DFT results

1. W₂MoN₃ [Cm], (010) facet, thickness t = 5.7 Å: r2SCAN+D3(BJ)-ATM (remark: doubtful: it includes the strain energy of another functional's geometry) E_surf 2.2 J/m²
2. nickel(III) oxide [R3̄c]: r2SCAN magnetic moment 0.4 μB per atom
3. vacancy-ordered double perovskite Rb2SnBr6 [Fm-3m], (111) surface, 6.4 Å film: HSE06 E_vac − E_VBM 7.3 eV
4. Cs2MgZnF6 [Fm-3m]: PET-MAD-S 1.6 (machine-learned potential) transverse sound velocity v_t of the polycrystalline aggregate 2.607 km/s, Debye temperature Θ_D from the average sound velocity 352.3 K
5. La₂AuZn [P4/mmm]: PBE mean density of states in a window of roughly ±0.2 eV centred on E_F 0.941 states/eV per atom, average electron speed at the Fermi level 3.344 10⁵ m/s, Hill shear modulus 21.15 GPa, Hill-averaged Young's modulus 56.15 GPa, elastic stiffness c11 79.12 GPa, elastic stiffness c12 47.72 GPa
6. MgZnO₂ [Cmmm], neutral oxygen vacancy defect (site 2 of 2), 32-atom supercell, referenced to the pure elements: SevenNet-l3i5 (machine-learned potential) formation energy 5.1 eV
7. WMoN₂ [P6₃/mmc]: PET-OMAD-S (machine-learned potential) compression modulus 362 GPa
8. Li₂CrO₃ [Cc], (010) facet, thickness t = 4.2 Å: PBE electron affinity χ 3.1 eV
9. ditungsten carbide [Pbcn], neutral oxygen interstitial, 24-site supercell: r2SCAN mean density of states in a window of roughly ±0.4 eV centred on E_F 0.433 states/eV per atom
10. Pt₃Ag₂ [C2/m]: PET-MAD-S 1.6 (machine-learned potential) compression modulus 151 GPa
11. Ag₂CuAl [Cm], (010) facet, thickness t = 4.4 Å: PBEsol work function 4.4 eV
12. GaAlP₂ [Pmn2₁], (100) facet, thickness t = 3.8 Å: PBE E_vac − E_VBM 5.8 eV
13. Ba₄Se₃S₅ [P1], chlorine at the sulfur position (site 4 of 5), substituted fraction x = 1/15: PBE+D3(BJ) (remark: doubtful: it includes the strain energy of another functional's geometry) substitutional energy -1.1 eV
14. Hf₂CoAuSn₂ [R3m], platinum at the cobalt position, substituted fraction x = 1/4: PW91 (remark: doubtful: the cells may be in different spin or electronic states, so their differences needn't come from the stated change) net spin magnetisation per cell 0.244 Bohr magnetons, maximum local spin moment 0.052 Bohr magnetons
15. Sc₂In [P6₃/mmc], (112̄0) facet, thickness t = 7.5 Å: PBEsol E_surf 1.3 J/m²
16. SnSiO₄ [P4̄2₁m], neutral tin-on-silicon antisite defect, 24-site supercell: PBEsol calculated width of the largest electronic gap close to E_F 2.235 eV, calculated HOMO-LUMO gap 2.235 eV